First-principles data

wurtzite GaN [P63mc], interstitial Au, charge +2, spin 1/2, about Cs symmetry, nucleus: Ga with 4 N at 1.89 to 1.93 Å, 1.89 Å from the atom with the most spin, mean of 2 alike by r²SCAN on HSE06 geometries -> nuclear quadrupole coupling constant (NQCC) of gallium-69 20.6 MHz, Voronoi atomic spin population ρ -0.005 electrons
beta-gallium oxide [C2/m, no. 12], H in an interstitial position complexed with Zn substituting for Ga, charge +1, spin 1/2, on the Ga site with 4 O at a mean 1.84 Å, about C1 symmetry, nucleus: Ga with 4 O at 1.81 to 1.86 Å, 3.3 Å from the atom with the most spin by r²SCAN on HSE06 geometries -> nuclear quadrupole coupling constant (NQCC) of gallium-69 -24.4 MHz, Voronoi atomic spin population ρ -0.002 electrons